DFT results

We ran rVV10 on ScI3 (space group P6_3/m, hexagonal) (initialized in the P63 phase) and found that its E − E(P63/m) is 0.00 meV per atom.